HSE06 gives interstitial H near the HfO2/Ge(001) interface (3.9 Å on the Ge side of interface 1, the top Ge(001) face under HfO2, coordinated by 1 Ge at charge +1 and by 1 Ge at charge -1) (remark: one site in one model; one charge is only metastable; includes a wider rearrangement of the stack; not converged with the cell's size; its depth differs with its charge; this method missed its lab check) a transition level above valence band of amorphous HfO2 (+1/-1) of 3.46 eV and a transition level below conduction band of amorphous HfO2 (+1/-1) of 2.10 eV.

HSE06 predicts that O-deficient site (V_O) with added Cl close to the a-HfO2/a-SiO2 interface (5.5 Å into the a-HfO2 from interface 1) (remark: one site in one model; a metastable level; includes a wider rearrangement of the stack; this method missed its lab check) has a transition level above valence band of amorphous HfO2 (+3/+2) of 1.15 eV.

HSE06 gives interstitial O near the a-HfO2/a-Al2O3 interface (a-Al2O3, 0.1 Å from interface 2, neighbours 1 Al + 2 Hf + 1 O at q = 0, 1 Al + 2 Hf at q = -2) (remark: one site in one model; not converged with the cell's size; this method missed its lab check) a transition level above valence band of amorphous HfO2 (0/-2) of 1.69 eV, a transition level below conduction band of amorphous HfO2 (0/-2) of 3.86 eV, a transition level above valence band of amorphous Al2O3 (0/-2) of 1.45 eV and a transition level below conduction band of amorphous Al2O3 (0/-2) of 3.98 eV.

HSE06 predicts that interstitial Cl near the a-HfO2/a-InGaZn4O7 interface (3.2 Å into the amorphous InGaZn4O7 from interface 2, bonded to 3 Hf + 1 In + 1 Zn at charge +3, bonded to 2 Zn at charge -1) (remark: one site in one model; the glass itself may hold the carrier; includes a wider rearrangement of the stack; involves a charge at which the stack's own anions bond to each other; not converged with the cell's size; its depth differs with its charge; this method missed its lab check) has a transition level above valence band of amorphous HfO2 (+2/+1) of 0.87 eV and a transition level below conduction band of amorphous HfO2 (+2/+1) of 4.69 eV.

HSE06 predicts that a-La2O3/a-HfO2 interface with a nearby oxygen vacancy (site in the amorphous HfO2 film, 2.2 Å off interface 2, CN = 4 (Hf)) (remark: one site in one model; a metastable level; the glass itself may hold the carrier; this method missed its lab check) has a transition level above valence band of amorphous HfO2 (-1/-2) of 4.82 eV and a transition level below conduction band of amorphous HfO2 (-1/-2) of 0.73 eV.

HSE06 gives an O vacancy near the interface of HfO2 on In-terminated InP(001) (3.3 Å into the amorphous HfO2 from interface 1, the upper cation-terminated (001) face of InP against HfO2, at a site bonded to 4 Hf) (remark: one site in one model; one charge is only metastable; not converged with the cell's size; a lower structure may be missing; this method missed its lab check) a transition level above valence band of amorphous HfO2 (+2/0) of 5.02 eV and a transition level below conduction band of amorphous HfO2 (+2/0) of 0.54 eV.

HSE06 predicts that an H interstitial near the HfO2/GaN(0001) interface (HfO2/GaN(000-1) (N face) interface 2, 2.4 Å into the GaN, 1 N bonded at q = +1, 3 Ga bonded at q = -1) (remark: one site in one model; one charge is only metastable; its depth differs with its charge; this method missed its lab check) has a transition level above valence band of amorphous HfO2 (+1/-1) of 4.17 eV and a transition level below conduction band of amorphous HfO2 (+1/-1) of 1.39 eV.